Compound; Case; Functional; Result
[Bi(NH₂OH)(OH)(H₂O)₆]2+ (solvent: water); "distorted dodecahedral, singlet, ligand bound by 1 amine N, protonated at O on N; ligand, in any protonation state: hydroxylamine"; ωB97M-V/SMD//B3LYP-D4 with no outer waters; "HOMO energy -10.510 eV; LUMO energy (may be a diffuse state) 0.436 eV; continuum solvation energy -920.7 kJ/mol; dipole moment (about the center of mass) 7.98 D"
uncharged aqueous species [Mn(CH₂N₅)(OH)(H₂O)₄]; "distorted octahedral, sextet, ligand bound by 1 ring N; ligand, in any protonation state: 5-aminotetrazolate"; ωB97M-V/SMD//B3LYP-D4 with no outer waters; "HOMO energy -8.477 eV; LUMO energy (may be a diffuse state) 0.575 eV; continuum solvation energy -169.9 kJ/mol; dipole moment 11.19 D"
aqueous [WO2(C4H3O5)(OH)]²⁻; "distorted octahedral, singlet, ligand bound by 1 alcohol O and 2 carboxyl O; ligand, in any protonation state: L-malate"; ωB97M-V/SMD//B3LYP-D4 with no outer waters; "HOMO energy -9.624 eV; LUMO energy (may be a diffuse state) 0.963 eV; continuum solvation energy -775.0 kJ/mol; dipole moment (about the center of mass) 3.88 D"
[Cu(C₆H₅O₃)(H₂O)₄]⁺ cation in water; "octahedral, doublet, ligand bound by 1 carbonyl O and 1 phenolic O; ligand, in any protonation state: maltolate"; ωB97M-V/SMD//B3LYP-D4 with no outer waters; "HOMO energy -8.369 eV; LUMO energy (may be a diffuse state) -0.376 eV; continuum solvation energy -269.9 kJ/mol; dipole moment (about the center of mass) 4.07 D"
aqueous [Si(C₂O₄)₃]²⁻ ion; "octahedral, singlet, ligand bound by 6 carboxyl O; ligand, in any protonation state: oxalate"; ωB97M-V/SMD//B3LYP-D4 with no outer waters; "HOMO energy -10.383 eV; LUMO energy (may be a diffuse state) 0.487 eV; continuum solvation energy -614.9 kJ/mol; dipole moment (about the center of mass) 0.02 D"
aqueous [Ni(C3H4N2)2(OH)(H2O)3]⁺; "octahedral, triplet, ligand bound by 2 ring N, protonated at ring N ×2; ligand, in any protonation state: pyrazole"; ωB97M-V/SMD//B3LYP-D4 with no outer waters; "HOMO energy -9.557 eV; LUMO energy (may be a diffuse state) 0.598 eV; continuum solvation energy -251.5 kJ/mol; dipole moment (about the center of mass) 4.52 D"
aqueous [Pb(C₃H₂O₄)₂(H₂O)]²⁻ ion; "distorted seesaw, singlet, ligand bound by 3 carboxyl O; ligand, in any protonation state: malonate"; ωB97M-V/SMD//B3LYP-D4 with no outer waters; "HOMO energy -9.398 eV; LUMO energy (may be a diffuse state) 0.857 eV; continuum solvation energy -762.0 kJ/mol; dipole moment (about the center of mass) 17.57 D"
[Ce(C₄H₅O₆)(H₂O)₆]³⁺ dissolved in water; "dodecahedral, singlet, ligand bound by 1 alcohol O and 1 carboxyl O, protonated at alcohol O and carboxyl O ×2; ligand, in any protonation state: L-tartrate"; ωB97M-V/SMD//B3LYP-D4 with no outer waters; "HOMO energy -10.792 eV; LUMO energy (may be a diffuse state) -2.541 eV; continuum solvation energy -1732.4 kJ/mol; dipole moment (about the center of mass) 15.24 D"
[TiF(OH)₃(H₂O)₂]- (solvent: water); distorted octahedral, doublet; ωB97M-V/SMD//B3LYP-D4 with no outer waters; "HOMO energy -6.832 eV; LUMO energy (may be a diffuse state) 0.672 eV; continuum solvation energy -388.9 kJ/mol; dipole moment (about the center of mass) 11.34 D"
[Cu(C₃H₄N₂)₃(H₂O)₂]2+ (solvent: water); "square pyramidal, doublet, ligand bound by 3 ring N, protonated at ring N ×3; ligand, in any protonation state: imidazole"; ωB97M-V/SMD//B3LYP-D4 with no outer waters; "HOMO energy -9.268 eV; LUMO energy (may be a diffuse state) -0.486 eV; continuum solvation energy -670.9 kJ/mol; dipole moment (about the center of mass) 2.04 D"
aqueous [Ba(C2HO4)(H2O)7]⁺; "tricapped trigonal prismatic, singlet, ligand bound by 2 carboxyl O, protonated at carboxyl O; ligand, in any protonation state: oxalate"; ωB97M-V/SMD//B3LYP-D4 with no outer waters; "HOMO energy -10.172 eV; LUMO energy (may be a diffuse state) 0.288 eV; continuum solvation energy -381.2 kJ/mol; dipole moment (about the center of mass) 19.36 D"
uncharged aqueous species [Zr(C₅H₇O₂)₂(OH)₂]; "distorted octahedral, singlet, ligand bound by 4 carbonyl O; ligand, in any protonation state: acetylacetonate"; ωB97M-V/SMD//B3LYP-D4 with no outer waters; "HOMO energy -9.049 eV; LUMO energy (may be a diffuse state) 0.263 eV; continuum solvation energy -69.7 kJ/mol; dipole moment 9.23 D"